Si–O bond cleavage in Si(OH)₂F-OSiH₃ (a cluster model of SiO₂) by HF in aqueous solution, 1 M etchant, 4 more waters treated explicitly, associative channel / ωB97M-V/SMD//B3LYP-D4 (remark: this method missed its lab check) / largest free energy barrier at 25 °C measured from the reactants or any preceding minimum 38.6 kJ/mol / log10 of the per-bond transition state theory rate in s⁻¹ at 25 °C in 1 M etchant 6.0 / log10 of the dilute-limit bimolecular TST rate constant per bond in M⁻¹ s⁻¹ at 25 °C 6.0
F⁻-induced Si–O bond scission in the SiO₂ model cluster Si(OSiH₃)(OH)₂-OSiH₃ in water, microsolvated with 1 extra H2O, 1 mol·L⁻¹ etchant, associative (via adduct) / LC-ωPBE-D3(BJ)/SMD//B3LYP-D4 (remark: this method missed its lab check; with so few waters the barrier may be far off) / largest free energy barrier at 25 °C measured from the reactants or any preceding minimum 53.9 kJ/mol / log10 of the per-bond transition state theory rate in s⁻¹ at 25 °C in 1 M etchant 3.4
cleavage by HF in water of the Si-O bond linking Si(CH₂Cl)(CH₃)₂ and OSiH₃ in a cluster model of a silylated oxide or low-k film, 1 M etchant, 3 more waters treated explicitly, associative channel / ωB97M-V/C-PCM//B3LYP-D4 (remark: this method missed its lab check) / largest free energy barrier at 25 °C measured from the reactants or any preceding minimum 116.7 kJ/mol / log10 of the per-bond transition state theory rate in s⁻¹ at 25 °C in 1 M etchant -7.7
the aqueous cleavage of the Si-O bond of Si(OH)3-OH by water (helped by acetic acid), 3 further explicit waters, etchant at 1 mol/L, an alternative to the lowest path found, associative path / LC-ωPBE-D3(BJ)/SMD//B3LYP-D4 (remark: this method missed its lab check) / largest free energy barrier at 25 °C measured from the reactants or any preceding minimum 76.5 kJ/mol
oxidation of the Si-Si bond in the silicon cluster model SiH₂(SiH₃)-SiH₃ by H₂O₂ in aqueous solution, 2 additional explicit water molecules, 1 M etchant, stepwise oxidation, alternative to the lowest pathway found / DLPNO-CCSD(T)/CBS//B3LYP-D4 plus ωB97M-V/SMD solvation (remark: this method missed its lab check; a structure keeps a stray imaginary mode) / largest free energy barrier at 25 °C measured from the reactants or any preceding minimum 130.7 kJ/mol
Sn–O bond cleavage in Sn(OH)₃-OSn(OH)₃ (a cluster model of SnO₂) by HF in aqueous solution, 1 further explicit water, etchant at 1 mol/L, an alternative to the lowest path found, a path on which the metal first binds the new group / r2SCAN-D4/SMD//B3LYP-D4 (remark: this method missed its lab check; the metal has fewer neighbors than in many solids, so may react far more easily than its film; the metal may hold too few waters; ωB97M-V's barriers on metals are below measured ones; forms with a further bridge, which can be much lower, were left out) / largest free energy barrier at 25 °C measured from the reactants or any preceding minimum 54.2 kJ/mol
the aqueous cleavage of the Si-N bond of Si(NH2)2(OH)-N(SiH3)2 (a cluster model of silicon nitride) by H2F3⁻, 3 further explicit waters, etchant at 1 mol/L, an alternative to the lowest path found, associative path / LC-ωPBE-D3(BJ)/SMD//B3LYP-D4 (remark: this method missed its lab check; the vibrations don't confirm a saddle; ωB97M-V's Si-N barriers are far below those from measured etch rates) / largest free energy barrier at 25 °C measured from the reactants or any preceding minimum 78.8 kJ/mol
solution-phase hydrolysis, assisted by acetic acid, of the Si-N bond of Si(NHSiH₃)₂F-NHSiH₃ as a cluster model of silicon nitride, plus 3 explicit H2O, etchant conc. 1 M, proceeding associatively on a path other than the lowest found / ωB97M-V/SMD//B3LYP-D4 (remark: this method missed its lab check; ωB97M-V's Si-N barriers are far below those from measured etch rates) / largest free energy barrier at 25 °C measured from the reactants or any preceding minimum 53.1 kJ/mol
HF₂⁻/NH₄⁺-driven aqueous cleavage of the Si-N bond in the SiO_xN_y model cluster Si(OSiH₃)(NH₂)₂-NHSiH₃, reactants plus 3 explicit H2O, preformed etchant complex conc. 1 M, associative mechanism / PBE0-D3(BJ)/SMD//B3LYP-D4 (remark: this method missed its lab check; probably overstates the barrier, as another protonated group would leave first; another path, with a much lower barrier, may be taken instead; ωB97M-V's Si-N barriers are far below those from measured etch rates) / largest free energy barrier at 25 °C measured from the reactants or any preceding minimum 57.8 kJ/mol / log10 of the per-bond transition state theory rate in s⁻¹ at 25 °C with 1 M preformed etchant complex 2.7
the aqueous cleavage of the Si-N bond of Si(OH)F2-NHSiH3 (a cluster model of silicon nitride) by HF with HCl, 3 further explicit waters, etchant at 1 mol/L, its parts already together, associative path / ωB97M-V/C-PCM//B3LYP-D4 (remark: this method missed its lab check; ωB97M-V's Si-N barriers are far below those from measured etch rates) / largest free energy barrier at 25 °C measured from the reactants or any preceding minimum 37.2 kJ/mol / log10 of the per-bond transition state theory rate in s⁻¹ at 25 °C with 1 M preformed etchant complex 6.3
aqueous-phase reaction of F⁻/NH₄⁺ with the low-k OSG model cluster Si(CH₃)(OH)₂–OSi(OH)₃ that breaks the Si–O bond, reactants plus 3 explicit H2O, preformed etchant complex conc. 1 M, associative mechanism / ωB97M-V/C-PCM//B3LYP-D4 (remark: this method missed its lab check) / largest free energy barrier at 25 °C measured from the reactants or any preceding minimum 59.3 kJ/mol / log10 of the per-bond transition state theory rate in s⁻¹ at 25 °C with 1 M preformed etchant complex 2.4
the aqueous cleavage of the Si-C bond of Si(OSiH3)(OH)2-CH3 (a cluster model of a low-k organosilicate) by F⁻ with NH4⁺, 3 further explicit waters, etchant at 1 mol/L, its parts already together, associative path / LC-ωPBE-D3(BJ)/SMD//B3LYP-D4 (remark: this method missed its lab check) / largest free energy barrier at 25 °C measured from the reactants or any preceding minimum 177.0 kJ/mol / log10 of the per-bond transition state theory rate in s⁻¹ at 25 °C with 1 M preformed etchant complex -18.2
the aqueous cleavage of the Zr-O bond of Zr(OH)3-OZr(OH)3 (a cluster model of ZrO2) by OH⁻, 6 further explicit waters, etchant at 1 mol/L, hydrolysis / ωB97M-V/C-PCM//B3LYP-D4 (remark: this method missed its lab check; the metal has fewer neighbors than in many solids, so may react far more easily than its film; the metal may hold too few waters; ωB97M-V's barriers on metals are below measured ones; forms with a further bridge, which can be much lower, were left out) / largest free energy barrier at 25 °C measured from the reactants or any preceding minimum 52.6 kJ/mol / log10 of the per-bond transition state theory rate in s⁻¹ at 25 °C in 1 M etchant 3.6
Si–C bond cleavage of SiF₃–CH₂SiH₃, a SiC/SiCO cluster model, by two HF in aqueous solution, reactants plus 3 explicit H2O, preformed etchant complex conc. 1 M, associative mechanism / LC-ωPBE-D3(BJ)/SMD//B3LYP-D4 (remark: this method missed its lab check) / largest free energy barrier at 25 °C measured from the reactants or any preceding minimum 142.7 kJ/mol / log10 of the per-bond transition state theory rate in s⁻¹ at 25 °C with 1 M preformed etchant complex -12.2
aqueous-phase Hf–O bond breaking by HF in the Hf(OH)₃-OZr(OH)₃ cluster modelling doped or mixed-composition HfO₂, 3 additional explicit waters, etchant concentration 1 mol/L, via initial coordination of the entering group to the metal / PBE0-D3(BJ)/SMD//B3LYP-D4 (remark: this method missed its lab check; the metal has fewer neighbors than in many solids, so may react far more easily than its film; the metal may hold too few waters; ωB97M-V's barriers on metals are below measured ones; forms with a further bridge, which can be much lower, were left out) / largest free energy barrier at 25 °C measured from the reactants or any preceding minimum 44.6 kJ/mol / log10 of the per-bond transition state theory rate in s⁻¹ at 25 °C in 1 M etchant 5.0
the aqueous cleavage of the Si-N bond of Si(OH)3-NHSi(OH)3 (a cluster model of silicon nitride) by H2F3⁻, 3 further explicit waters, etchant at 1 mol/L, associative path / r2SCAN-D4/SMD//B3LYP-D4 (remark: this method missed its lab check; ωB97M-V's Si-N barriers are far below those from measured etch rates) / largest free energy barrier at 25 °C measured from the reactants or any preceding minimum 37.6 kJ/mol / log10 of the per-bond transition state theory rate in s⁻¹ at 25 °C in 1 M etchant 6.2
Si–O bond-breaking reaction in H₃PO₄-assisted aqueous hydrolysis of a low-k organosilicate, modeled by the Si(CH₃)(OH)₂-OH cluster, 3 extra explicit H2O, [etchant] = 1 M, direct, adduct-free alternative to the lowest pathway found / ωB97M-V/C-PCM//B3LYP-D4 (remark: this method missed its lab check) / largest free energy barrier at 25 °C measured from the reactants or any preceding minimum 90.3 kJ/mol
the aqueous cleavage of the Ge-O bond of GeF3-OSiH3 (a cluster model of SiGe's oxide) by HF with H3O⁺, 3 further explicit waters, etchant at 1 mol/L, its parts already together, associative path / PBE0-D3(BJ)/SMD//B3LYP-D4 (remark: this method missed its lab check; the vibrations don't confirm a saddle) / largest free energy barrier at 25 °C measured from the reactants or any preceding minimum 34.8 kJ/mol / log10 of the per-bond transition state theory rate in s⁻¹ at 25 °C with 1 M preformed etchant complex 6.7
the aqueous oxidation of the Si-Si bond of Si(OH)-Si at a corner of a ten-atom cage cut from silicon and capped with H, as on a (111) face (a cluster model of silicon) by ClO⁻, 3 further explicit waters, etchant at 1 mol/L, one-step oxidation / ωB97M-V/C-PCM//B3LYP-D4 (remark: this method missed its lab check; only the oxidant's O transfer was searched, and its Cl transfer may be much faster) / largest free energy barrier at 25 °C measured from the reactants or any preceding minimum 35.9 kJ/mol / log10 of the per-bond transition state theory rate in s⁻¹ at 25 °C in 1 M etchant 6.5
the aqueous cleavage of the Si-N bond of Si(NHSiH3)2(NH2)-NH2 (a cluster model of silicon nitride) by H2F3⁻, 3 further explicit waters, etchant at 1 mol/L, associative path / r2SCAN-D4/SMD//B3LYP-D4 (remark: this method missed its lab check; another path, with a much lower barrier, may be taken instead; a deeper minimum may come first, from which it would be higher; ωB97M-V's Si-N barriers are far below those from measured etch rates) / largest free energy barrier at 25 °C measured from the reactants or any preceding minimum 24.6 kJ/mol / log10 of the per-bond transition state theory rate in s⁻¹ at 25 °C in 1 M etchant 8.5
Si–Ge bond cleavage in SiH(GeH₃)(OH)-GeH₃ (a cluster model of SiGe) by NH₂O⁻ in aqueous solution, 1 M etchant, 3 more waters treated explicitly, associative channel / r2SCAN-D4/SMD//B3LYP-D4 (remark: this method missed its lab check; ωB97M-V's barriers for Ge and SiGe are far above those from measured etch rates) / largest free energy barrier at 25 °C measured from the reactants or any preceding minimum 36.8 kJ/mol / log10 of the per-bond transition state theory rate in s⁻¹ at 25 °C in 1 M etchant 6.3
wet-etch step in which water cleaves the Ti-O bond of TiF₃-OSi(OH)₃ (cluster model of Ti silicate), extra explicit H2O: 3, medium: pure water, reaction: hydrolysis / ωB97M-V/C-PCM//B3LYP-D4 (remark: this method missed its lab check; rough, as its top isn't a saddle; the metal has fewer neighbors than in many solids, so may react far more easily than its film; the metal may hold too few waters; ωB97M-V's barriers on metals are below measured ones; forms with a further bridge, which can be much lower, were left out) / largest free energy barrier at 25 °C measured from the reactants or any preceding minimum 53.5 kJ/mol / log10 of the pseudo-first-order Eyring rate constant per bond in s⁻¹ at 25 °C in pure water 3.4
Si–H bond cleavage in SiH₂(OH)-H by H2O in aqueous solution, in neat water with 3 additional explicit waters, associative route / ωB97M-V/SMD//B3LYP-D4 (remark: this method missed its lab check) / largest free energy barrier at 25 °C measured from the reactants or any preceding minimum 108.4 kJ/mol / log10 of the pseudo-first-order Eyring rate constant per bond in s⁻¹ at 25 °C in pure water -6.2
aqueous oxidation of the Si-Si bond of SiH2-SiH2 in the ring SiH2(SiH2)3 (a cluster model of amorphous silicon) by HO2⁻, 3 additional explicit water molecules, 1 M etchant, stepwise oxidation, alternative to the lowest pathway found / PBE0-D3(BJ)/SMD//B3LYP-D4 (remark: this method missed its lab check) / largest free energy barrier at 25 °C measured from the reactants or any preceding minimum 32.2 kJ/mol